At the r2SCAN+rVV10 level, NdO(OH) [P2₁, #4] shows a bulk modulus of 92 GPa.